compound & space group & theory & result \\
\hline
Na3HgF7 & Cm & r2SCAN shifted to the HSE06 gap & index of refraction at 589 nm along a principal axis tilted 15° from a 1.83; refractive index for 589 nm light polarised parallel to the b-axis 1.87; RI at 589 nm (19° from the c axis) 2.27 \\
RhBr3 & P-31c & r2SCAN+rVV10 shifted to the HSE06 gap & index of refraction at 589 nm for light polarized perpendicular to the c-axis 2.84; n (E ∥ c, λ = 589 nm) 2.64 \\
CuCd2F8 & C2/m & r2SCAN shifted to the HSE06 gap & index of refraction at 589 nm along a principal axis tilted 19° from a 2.51; refractive index for 589 nm light polarised parallel to the b-axis 2.15; RI at 589 nm (39° from the c axis) 2.41 \\
Ca2RhSbO6 & P21/c & r2SCAN shifted to the HSE06 gap & index of refraction at 589 nm along a principal axis tilted 3° from a 2.33; refractive index at 589 nm nearly normal to the ab plane 2.34; refractive index for 589 nm light polarised parallel to the b-axis 2.36 \\
NaZrVO5 & C2/c & r2SCAN shifted to the HSE06 gap & index of refraction at 589 nm along a principal axis tilted 14° from a 1.97; refractive index for 589 nm light polarised parallel to the b-axis 2.02; RI at 589 nm (10° from the c axis) 2.08 \\
LaPtCl & R-3m & r2SCAN+rVV10 shifted to the HSE06 gap & index of refraction at 589 nm for light polarized perpendicular to the c-axis 4.35; n (E ∥ c, λ = 589 nm) 3.26 \\
Na3PaNp2N6 & C2/m & r2SCAN shifted to the HSE06 gap & RI at 589 nm (26° from the c axis) 2.18; refractive index for 589 nm light polarised parallel to the b-axis 2.75; index of refraction at 589 nm along a principal axis tilted 39° from a 2.98 \\
BaCdSiSe4 & Ama2 & r2SCAN+rVV10 shifted to the HSE06 gap & real part of the refractive index for E ∥ a at 589 nm 2.38; refractive index for 589 nm light polarised parallel to the b-axis 2.46; n (E ∥ c, λ = 589 nm) 2.54 \\